Computed values

According to r²SCAN+rVV10, the reaction Si-CH3 + HBr → Si-Br + CH4 of one molecule with one Si-CH3 bond in organosilicate glass (SiCOH) with CH3/Si = 1 (Si22C22O33H66 model) (at one 1.84 Å bond picked as typical, with the attacked Si bonded to O at 1.62, O at 1.63, O at 1.63 and C at 1.84 Å, and the leaving C to 3 H and 1 Si at angles of 111°, 111° and 111° to the bond, with the molecule beside it, before it reacts) (remark: the glass is a bond-switching model) has a leaving-group distance d(Si–C_lg) at the attacked Si of 1.83 Å, an interatomic distance from the attacked Si center to the Br of the reacting molecule of 5.38 Å, a d(Br_molecule–H_transferred) of 1.46 Å and an interatomic distance between the departing C and the migrating H of 4.31 Å.